Computed values

Q: What does harmonic transition-state theory on rev-vdW-DF2 give for the surface step CHCCHCHO* + O* → CHCCHCO* + OH* on the (100) face of rhodium (remark: this method missed its lab check on barriers)?
A: The log10 of the forward rate constant in s⁻¹ (200 °C, per site at unit coverages) is -0.9, the log10 of the forward rate constant in s⁻¹ (300 °C, per site at unit coverages) is 1.6, the log10 of the forward rate constant in s⁻¹ (400 °C, per site at unit coverages) is 3.3 and the log10 of the backward rate constant in s⁻¹ (300 °C, per site at unit coverages) is 0.8.

Task: estimate the harmonic transition-state theory on r2SCAN+rVV10//rev-vdW-DF2 result for the reaction Ru(PhEt)(chd)* → Ru(PhEt)* + chd* on Ru(10-15) precovered with 11.8 H per nm² (1.69 nm² cell, PhEt: ethylbenzene, chd: 1,3-cyclohexadiene) (remark: the same calculation in rev-vdW-DF2 missed its lab check on clean surfaces' barriers; an adsorbate's ring lies on the surface, and has nearly left its metal; the barrier may be far too high, as the top wasn't joined to the reactant; no saddle, as the path falls straight to the products; may be too fast, as any rise to the separated fragments isn't counted).
Answer: log10 of the forward rate constant in s⁻¹ (200 °C) 3.6, log10 of the forward rate constant in s⁻¹ (300 °C) 5.3 and log10 of the forward rate constant in s⁻¹ (400 °C) 6.6